Calculated properties

With transition-state theory on HSE06-D3(BJ)//r2SCAN+rVV10, we obtain for HfCl4 adsorbed on a full inhibitor layer of phenylphosphonic acid (bound by PhPO3H2 + OH* → PC6H5O3* + H* + H2O; 3.3 per nm²) on amorphous HfO2 with 6.7 OH per 100 Å² of surface (1.19 nm² cell) (remark: not checked against measurements; it binds more strongly between the inhibitors; one patch of a glass that a learned potential made; rates may be too high at low temperature; with estimated vibrations) an Arrhenius activation energy for molecular desorption (250 °C) of 1.22 eV, a log10(k_des/s⁻¹) for molecular desorption at 150 °C of 4.2, a log10(k_des/s⁻¹) for molecular desorption at 250 °C of 7.0 and a log10(k_des/s⁻¹) for molecular desorption at 350 °C of 8.9.